{"formula": "C6H6N2O5", "sg": "#14", "case": "at 4 GPa", "xc": "HSE06+D3", "computed smallest direct gap [eV]": 4.271}